Crystal; Space group; Case; Functional; Remark; Result
GaNaO2; R-3m; +2% biaxial strain in the (0001) plane; HSE; -; theoretical band gap E_g 4.7 eV
CsBrF2; Pnnm; at 8 GPa; r2SCAN+D4; without LO-TO splitting; top zone-centre optical mode 456 cm-1
Na2B2ZrO6; R-3m; -; HSE06+BSE; -; "E_b (lowest direct exciton) 0.890 eV; BSE refractive index at 589 nm 1.859"
Pt2Sc3; P-3m1; -; HSE; -; theoretical band gap E_g 0.0 eV
SnCaS2; P4/mmm; -; GGA-PBEsol; -; lowest ω_opt(Γ) (< 0 if imaginary) 67.86 cm-1
PdBaGe3; I4mm; -3% uniaxial strain along [110]; r²SCAN; -; "DOS within ~0.2 eV of E_F 0.373 states/eV per atom; strain energy per atom 5.888 meV atom⁻¹; axial stress under uniaxial loading (tensile positive) -2.914 GPa"
SnAg4Pt; C2/m; -; PET-OMat-S (machine-learned potential); without LO-TO splitting; top zone-centre optical mode 166 cm-1
CrTaN; P4/nmm; on the lattice of ZrCrN; GGA-PBEsol; -; theoretical band gap E_g 0.0 eV
Ge3N4; P31c; +2.4% biaxial strain in the (11-20) plane; DFT-LDA; -; atomic volume 12 Å³/atom
SnZnCu2SeTe3; Cm; +2% biaxial strain in the (001) plane; PET-OMat-S (machine-learned potential); without LO-TO splitting; top zone-centre optical mode 187 cm-1
RuMoW; P4/nmm; -; SevenNet-l3i5 (machine-learned potential); -; enthalpy of formation 0.1 eV atom⁻¹
ZnCdMg2Te4; P-4m2; -; LDA+U; -; theoretical direct gap E_g,dir 1.477 eV